DFT results

Task: estimate the r2SCAN result for SnCuYS3 (P21/m).
Answer: calculated electronic band gap 1.52 eV

Q: What does HSE06 give for Al2Li2SeTe3 (C2)?
A: The calculated electronic band gap is 3.16 eV.

Task: estimate the HSE06 result for Ga3PAs2 (P3m1).
Answer: calculated electronic band gap 1.69 eV

Q: What does MS0 give for CsI (Fm-3m)?
A: The calculated electronic band gap is 4.64 eV.
Experimentally, CsI (Pm-3m) has a band gap of 6.4 eV.

Q: What does optB86b-vdW give for Ga2RhMg3 (Immm)?
A: The calculated electronic band gap is 0.00 eV.

Task: estimate the r2SCAN result for Au2C (P63/mmc) (at the lattice parameters of Au2B).
Answer: calculated electronic band gap 0.00 eV

Task: estimate the HSE06 result for Hf3Te5Se (R3) (at the lattice parameters of Ti3Te5Se).
Answer: calculated electronic band gap 0.00 eV

Task: estimate the MS1 result for 1T-platinum diselenide (P-3m1) (+1.5% uniaxial strain parallel to [11-20]).
Answer: calculated electronic band gap 0.00 eV
Measurements on PtSe2 (1T, P-3m1) find a band gap of 0.62 eV (film, bilayer, scanning tunneling spectroscopy).

Task: estimate the rVV10 result for silicon tetrabromide (I-42m) (at 2 GPa).
Answer: calculated electronic band gap 3.37 eV

Task: estimate the rVV10 result for AlSiTe3 (C2/m) (+0.5% isotropic strain within the (001) plane).
Answer: calculated electronic band gap 0.91 eV

Task: estimate the HSE12 result for In6Au2AgNi3 (R-3) (+4.5% isotropic strain within the (0001) plane).
Answer: calculated electronic band gap 0.00 eV

Task: estimate the HSE06 result for GaAlAg2S3Te (P1).
Answer: calculated electronic band gap 2.31 eV

Q: What does GW (G0W0@HSE06) give for AgCNTe (Pnnm)?
A: The calculated electronic band gap is 3.53 eV.

Task: estimate the MS-B86bl result for InPt2F8 (C2/m).
Answer: calculated electronic band gap 0.00 eV

Task: estimate the BEEF-vdW result for SnSb2Te4 (R-3m) (+2.4% biaxial strain in the (0001) plane, other dimensions held).
Answer: calculated electronic band gap 0.41 eV

Q: What does HSE06 give for PbSn4GeSi2 (Cm) (ε_biax = +3% in the (001) plane, all other strains zero)?
A: The calculated electronic band gap is 0.00 eV.

Task: estimate the DD-RSH-CAM result for Bi4Sr4Rb3K (I4mm).
Answer: calculated electronic band gap 1.47 eV

Task: estimate the AM05 result for NbTa2Cs3O9 (Cmmm).
Answer: calculated electronic band gap 1.60 eV

Q: What does HSE06+D3(BJ) give for TeSe2 (C2)?
A: The calculated electronic band gap is 1.21 eV.

Q: What does HSEsol give for bcc aluminum?
A: The calculated electronic band gap is 0.00 eV.
Experimentally, Al (phase not stated) has a band gap of 0 eV (a metal, no gap).

Task: estimate the LDA result for AuYP2 (I-4m2) (at the lattice parameters of YNiP2).
Answer: calculated electronic band gap 0.00 eV

Q: What does r2SCAN+rVV10 give for Sn2Cu2Co (P3m1) (at 16 GPa)?
A: The calculated electronic band gap is 0.00 eV.

Task: estimate the QSGW result for BeS (P42/mnm).
Answer: calculated electronic band gap 5.16 eV
As measured, BeS (F-43m) has a band gap of 5.5 eV.

Task: estimate the PBEsol result for Cu2RhBa (R3m).
Answer: calculated electronic band gap 0.00 eV